Computed values

When the reaction Mo(CO)6 → Mo(CO)5* + CO* at a full inhibitor layer of isopropanol (bound by iPrOH → C3H7O* + ½ H2; 3.9 per nm²), less one molecule per cell, on clean Mo(110) (surface cell area 1.54 nm²) is calculated with rev-vdW-DF2//r2SCAN+rVV10 (remark: not checked against measurements; from a constrained structure, not a true saddle; the inhibitors move aside, over an unknown barrier), the E_TS − E(separated reactants) is -4.31 eV and the inhibitor-induced shift in transition-state energy (inhibited minus uninhibited surface, each at its best site) is 0.31 eV.